BaNb7O9 [P4/mmm], interstitial B
functional: r2SCAN meta-GGA
binding energy of one added B atom: 0.17 eV
volume that one added B atom takes up: 8.3 Å³
change of the cell's net moment with one B atom added: 0.00 μB

zircon (O₄SiZr), boron interstitial defect (Bᵢ)
functional: r2SCAN meta-GGA
remark: with the framework broken
binding energy of one added B atom: -5.82 eV

CdHgTe₂ [R3m], boron interstitial defect (Bᵢ)
functional: r2SCAN+rVV10
binding energy of one added B atom: -2.96 eV
volume that one added B atom takes up: 4.6 Å³
change of the cell's net moment with one B atom added: 0.00 μB

HfN₄Ti₂ [Cmcm], boron interstitial defect (Bᵢ)
functional: DFT (PBEsol)
binding energy of one added B atom: 2.79 eV
volume that one added B atom takes up: 2.7 Å³
change of the cell's net moment with one B atom added: 0.00 μB

Zr6O [P-31m], interstitial B
functional: r2SCAN meta-GGA
binding energy of one added B atom: 0.61 eV
volume that one added B atom takes up: 9.5 Å³
change of the cell's net moment with one B atom added: 0.00 μB

Al₃CZr₃ [Fd3̄m], boron interstitial defect (Bᵢ)
functional: r2SCAN meta-GGA
binding energy of one added B atom: 0.93 eV
volume that one added B atom takes up: 4.4 Å³
change of the cell's net moment with one B atom added: 0.00 μB

Fe15Ir [Pm-3m], interstitial B
functional: r2SCAN meta-GGA
binding energy of one added B atom: -0.64 eV
volume that one added B atom takes up: 11.0 Å³
change of the cell's net moment with one B atom added: -1.19 μB

Ni₅Pt₇ [C2/m], boron interstitial defect (Bᵢ)
functional: r2SCAN meta-GGA
binding energy of one added B atom: 0.14 eV
volume that one added B atom takes up: 8.2 Å³
change of the cell's net moment with one B atom added: -1.51 μB